DFT results

addition reaction WO<sub>2</sub>Cl<sub>2</sub> + BCl<sub>3</sub> → WO(BCl<sub>2</sub>O)Cl<sub>3</sub> in the gas phase by PBE0-D3(BJ) on a saddle from the learned potential OrbMol-v2 (remark: not checked against measurements; DFT didn't confirm this saddle) → E<sub>el</sub>(TS) − ΣE_el(isolated reactants) for the singlet path -6.2 kJ/mol
InGaZnO<sub>4</sub> in a low-density amorphous state at 4.75 g/cm³, O atom (bonded to 1 In, 1 Ga and 1 Zn; 3.42 Å from the defect) at an O vacancy holding one H (charge +1; as H on metal; the missing O was bonded to 2 In, 1 Ga and 1 Zn; nearest metals Ga at 2.0 Å, In at 2.0 Å, In at 2.5 Å, Zn at 2.8 Å and Zn at 3.5 Å) by r²SCAN (remark: not checked against measurements; a learned potential made the glass; without the cell's charged background, about 0.2 eV higher per unit of positive charge; with the core hole its sign may differ) → ΔE<sub>B</sub>(O 1s, initial state) with respect to the pristine-film O average -0.24 eV, initial-state O 1s core-level binding energy shift relative to the same atom in the defect-free structure 0.12 eV
hexagonal Na<sub>2</sub>CdSn [P6<sub>3</sub>/mmc, no. 194], relaxed using the r2SCAN functional by LAK + Boltzmann transport with a constant mean free path (remark: the same calculation in r2SCAN missed its lab check; its Fermi surface is small, so slight doping could change this greatly; so anisotropic that a polycrystal's value can lie far from the mean) → ordinary Hall coefficient R<sub>0</sub> at 295 K in a weak field parallel to a (negative for electron-like carriers) -475 ×10⁻¹⁰ m³/C, 295 K low-field ordinary Hall coefficient (B along c, electrons negative, holes positive) 449 ×10⁻¹⁰ m³/C, direction-averaged ordinary low-field Hall coefficient R<sub>H</sub> at 295 K (negative for electrons) -167 ×10⁻¹⁰ m³/C
interstitial H near the interface of Si3N4 on Si(111), 3.3 Å into the amorphous Si3N4 from interface 1, bonded to 1 N at charge +1, bonded to 1 Si at charge -1 by HISS (remark: one site in one model; shallow levels aren't counted) → ground-state charge state in the p-type limit (E<sub>F</sub> at the Si VBM) 1 e, equilibrium charge state at E<sub>F</sub> = E<sub>C</sub> in Si -1 e
unsupported 8-cation-layer HfO<sub>2</sub> (112) slab cleaved from the tetragonal P42/nmc phase, indices for (a, b, c) = (3.6, 3.6, 5.2) Å, 3 HCl(ads) per 36 Å² on each side by r2SCAN on r2SCAN+rVV10 geometries (remark: not checked against measurements; it may have no barrier to the lower form; only metastable) → γ<sub>surf</sub> (mean of both faces, relative to the crystal and free HCl at 0 K) -0.2 J/m², ΔE vs. bulk m-phase (P21/c) and free HCl at 0 K 101.4 meV per cation, energy of adsorption on the initially bare film, per HCl (negative when energetically favoured) -1.511 eV
beta-Si<sub>3</sub>N<sub>4</sub> [P6<sub>3</sub>/m, no. 176], B-on-Si substitution, charge 0, spin 1/2, about Cs symmetry, nucleus: N with 1 B at 1.58 Å and 2 Si at 1.73 Å, 2.64 Å from the atom with the most spin, mean of 2 alike by r2SCAN on HSE06 geometries (remark: in a test radical the isotropic part was over 25% off the all-electron value) → isotropic hyperfine parameter A<sub>iso</sub> of ¹⁴N 2.34 MHz, nitrogen-14 anisotropic hyperfine parameter (A∥ − a)/2 1.50 MHz
ferroelectric orthorhombic (Pca2_1) ZrO<sub>2</sub>(111) sandwiched between short-circuited Si-terminated NiSi<sub>2</sub>(111) electrodes, t<sub>FE</sub> = 6 cation layers, NiSi<sub>2</sub> (fluorite type) strained to match the FE, single domain, abrupt electrode/FE interfaces, P = 0 for cubic fluorite by r2SCAN+rVV10 (remark: not checked against measurements) → average out-of-plane polar off-centering of cations relative to anions in the bulk 0.17 Å
gaseous Al(OMe), name: methoxoaluminium by ωB97M-V//ωB97X-D3(BJ) → ΔE for cation relaxation from the neutral equilibrium structure -0.14 eV
C dangling bond (backed by three Si) with added SH near the interface of SiO2 on the polar faces of 4H-SiC, 0.9 Å from the SiO<sub>2</sub>/4H-SiC(000-1) C-face interface (interface 2), on the 4H-SiC side by HSE06 (remark: one site in one model; a lower structure may be missing; this method missed its lab check) → Fermi level above the 4H-SiC VBM at which charge states +1 and 0 have equal formation energy 0.41 eV
gaseous Re(OMe), name: methoxorhenium by ωB97M-V without VV10//ωB97X-D3(BJ) → permanent electric dipole moment 1.09 D
aqueous SiF<sub>3</sub>-CH<sub>2</sub>CH<sub>2</sub>SiH<sub>3</sub> + H2O reaction (Si–C cleavage, cluster model of SiC or SiCO), pure water, 3 explicit water molecules added, via the associative pathway by ωB97M-V/C-PCM//B3LYP-D4 (remark: this method missed its lab check) → Gibbs free energy barrier at 25 °C (largest rise from the reactants or any preceding minimum) 155.0 kJ/mol, log10(k<sub>Eyring</sub>/s⁻¹) per bond at 25 °C in pure water -14.4
W(PF<sub>3</sub>) + PF<sub>3</sub> dissociation channel of the isolated W(PF<sub>3</sub>)<sub>2</sub> molecule by ωB97M-V//ωB97X-D3(BJ) (remark: not checked against measurements; a ground state's spin is unsure) → bond dissociation energy at 0 K 1.66 eV
amorphous In-Ga-Zn-O (In:Ga:Zn = 1:3:2), O atom (bonded to 1 In, 1 Ga and 2 Zn; 3.34 Å from the defect) at an O vacancy (charge +2; the missing O was bonded to 2 In and 1 Zn; nearest metals In at 2.2 Å, In at 2.5 Å, Zn at 2.7 Å, Ga at 3.4 Å and Ga at 3.5 Å) by LAK on r2SCAN geometries (remark: such values missed their lab check; a learned potential made the glass; includes a lasting rearrangement of the glass; the sign means little, as η is near 1) → electric quadrupole coupling constant C_Q of the O-17 nucleus -1.73 MHz
C in place of one Ru atom 4.3 Å below the Al-terminated RuAl(100) surface, C relaxes off the site by rev-vdW-DF2 → h_C above the clean-surface top atomic plane -5.84 Å, shift of C from its lattice site 2.19 Å, nearest-neighbor C–Al distance 1.93 Å, nearest-neighbor C–Ru distance 1.94 Å, Bader effective charge of C -1.41 e, largest host-lattice atomic displacement u<sub>max</sub> 0.43 Å
(110)-oriented rock-salt MgO/BeO superlattice, 3 and 1 cation planes in turn, stress-free, space group Pm, pseudocubic axes a ≤ b, single domain at 0 K and fixed strain by r2SCAN+rVV10 with PBEsol's Born charges and ε∞ (remark: not checked against measurements; r2SCAN+rVV10 misses the rise in permittivity seen in real (Be,Mg)O films) → average static dielectric constant 9.01, static k value (out of plane) 8.09, static dielectric tensor component ε<sub>aa</sub> 8.51, static relative permittivity along the b axis 8.51, static dielectric constant along c 10.0
CaF2-type CoSi<sub>2</sub> by r2SCAN (VASP) (remark: not checked against measurements) → Sharvin conductance per unit area through the (001) plane 0.788 ×10¹⁵ S/m², Sharvin conductance per unit area through the (110) plane 0.800 ×10¹⁵ S/m², Sharvin conductance per unit area through the (111) plane 0.825 ×10¹⁵ S/m², average Sharvin conductance per unit area over all plane orientations 0.803 ×10¹⁵ S/m²
amorphous SiO<sub>2</sub> with 4.1 OH/nm², reaction O-H* + MoO2Cl2 → O-MoO2Cl* + HCl at a full inhibitor layer of bis(dimethylamino)dimethylsilane (bound by SiMe2(NMe2)2 + H* → SiC4H12N* + C2H7N; 2.1 per nm²), 1.45 nm² surface unit cell by r2SCAN+rVV10 (remark: not checked against measurements; one patch of a glass that a learned potential made; the slab has a lower form) → transition-state level, with the zero of energy at the separated reactants -0.05 eV, activation barrier from the adsorbed state 0.85 eV, energy of the adsorbed products relative to the separated reactants -0.27 eV, reaction energy between isolated reactants and isolated products 0.03 eV
fourth transition state in the aqueous cleavage of the Ge-N bond of Ge(OH)3-NH2 (a cluster model of the oxidised surface of a nitride of Ge) by H2O2 (keeping its O-O bond), 3 further explicit waters, etchant at 1 mol/L, associative path; at this point: Ge-O breaks by B3LYP-D4/C-PCM → r(Ge–N_leaving) 2.037 Å, magnitude of the unstable-mode frequency 55 cm-1
isolated neutral Ca–Ru diatomic system, lowest-energy electronic solution found, head-on encounter, energy as E<sub>CM</sub> by scalar-relativistic PBE0 (remark: not checked against measurements) → classical turning point at 1 eV 1.736 Å, classical turning point at 3 eV 1.622 Å, classical turning point at 10 eV 1.452 Å, classical turning point at 30 eV 1.258 Å, classical turning point at 100 eV 1.015 Å, classical turning point at 300 eV 0.802 Å
monoclinic HfZrO<sub>4</sub> [P2<sub>1</sub>, no. 4], P-on-Hf substitution, chemically ordered alloy, elemental reservoirs (Δμ<sub>i</sub> = 0 for all species) by HSE06 (remark: a hybrid suits this metal reservoir poorly; not checked against measurements) → defect formation energy with E<sub>F</sub> halfway between the VBM and CBM 6.54 eV, lowest-formation-energy charge state at midgap 1 e, defect formation energy ΔH<sub>D</sub>,q (q = +1, E<sub>F</sub> = E<sub>V</sub>) 3.67 eV, defect formation energy ΔH<sub>D</sub>,q (q = -1, E<sub>F</sub> = E<sub>V</sub>) 10.40 eV
clean (111) surface of platinum, surface Pt atom (bonded to 9 Pt, and to Ru of the adsorbate; level with the adsorbate-free surface's top heavy atom; one of 2 alike) beside the adsorbed product of the step RuCp2 → Ru(C5H5)* + C5H5*, adsorbate coverage of 0.94 per nm² by r2SCAN ΔSCF on r2SCAN+rVV10 geometries (remark: its lab check passed, but had no case like this; the program warned about the relaxation's electronic state; the product may have lower forms) → platinum 4f7/2 electron binding energy below the Fermi level after calibration against a single experimental peak 71.35 eV, E<sub>B</sub>(Pt 4f7/2) − E<sub>B</sub>(substrate Pt 4f7/2) 0.29 eV, initial-state component of the Pt 4f7/2 binding energy shift with respect to the substrate line 0.15 eV, core-hole screening contribution to the Pt 4f7/2 BE shift relative to the substrate signal 0.14 eV
alpha-Al<sub>2</sub>O<sub>3</sub>, H interstitial defect paired with a native O interstitial, charge -1, C1 symmetry, local vibrational mode: the highest of 5, mainly a stretch of O-H by RPBE at r2SCAN's lattice (remark: rough, as the stretch pulls hard on its neighbours) → harmonic mode frequency ω (80-site supercell, Brillouin zone sampled at one point) 2877 cm-1
the reaction CH2CHCHCH2* → CH2CHCHCH* + H* on Ru(0001) by harmonic transition-state theory on optB88-vdW//rev-vdW-DF2 (remark: the same calculation in rev-vdW-DF2 missed its lab check on barriers) → log10 of the rate constant of the forward reaction in s⁻¹ at 200 °C 9.9, log10 of the rate constant of the forward reaction in s⁻¹ at 300 °C 10.5, log10 of the rate constant of the forward reaction in s⁻¹ at 400 °C 10.9, log₁₀(k_−1/s⁻¹), reverse step, per site with θ = 1 for each reacting adsorbate, T = 300 °C 7.3, log10 of the reactive sticking coefficient at 300 °C 0.0
cubic LuRh [Pm-3m, no. 221], relaxed using the r2SCAN functional by r2SCAN + Boltzmann transport with a constant relaxation time (remark: this method missed its lab check on Hall coefficients for a constant mean free path; the mean Hall coefficient's sign depends on the scattering that is assumed) → ordinary R<sub>H</sub> at 295 K (low-field limit, negative if electron-like) 2.24 ×10⁻¹⁰ m³/C